First-principles data

formula; case; theory; remark; result
elementary step CH₂CCHCCH₂* + * → CH₂CCHCCH* + H* on θ-CuAl₂(001) with Al termination; -; RPBE//rev-vdW-DF2; not checked against measurements; reaction energy with each species adsorbed separately 0.68 eV
amorphous Si3N4 with 4.3 NH2 and 4.3 NH per nm²; "reaction N-H* + Hf(NO3)4 → N-Hf(NO3)3* + HNO3 at a full inhibitor layer of acetic acid (bound by AcOH + NH2* → C2H3O2* + NH3; 4.3 per nm²), 1.16 nm² cell"; r2SCAN+rVV10; "not checked against measurements; its edge-sharing tetrahedra may be unusually reactive; one patch of a glass that a learned potential made; the slab has a lower form"; "reaction energy before product desorption, relative to the separated reactants 0.36 eV; overall energy change of reaction from isolated reactants to isolated products 0.56 eV"
amorphous Si:H at 10 at.% H concentration (cell composition H₁₂Si₁₀₈); reaction Si-H + H2O → Si-OH + H2 of one molecule with one Si-H bond, at one 1.5 Å bond picked for a low transition state, with the attacked Si bonded to H at 1.50, Si at 2.30, Si at 2.32 and Si at 2.32 Å, and the leaving H to 1 Si; r2SCAN+rVV10; "this method missed its lab check on reaction energies; a learned potential made the glass; some cells of the glass have a lower form"; overall reaction energy from the separated molecule and glass to the reacted glass and gaseous by-product (negative if exothermic) -0.78 eV
reaction Mo(N(CH3)2)2* → Mo(CH3NCH2)(N(CH3)2)* + H* on Mo(110); -; optB88-vdW//rev-vdW-DF2; this method puts whole depositions too far uphill; reaction energy with each species adsorbed separately -0.64 eV